Calculations on Cl diffusion along the Σ3(111)[1-10] symmetric tilt GB in fcc Rh with GGA-PBEsol (remark: the same calculation in r2SCAN missed its lab check) yield a ΔE_seg (reference: most stable solute site in bulk Rh, negative = segregation favored) of -0.10 eV.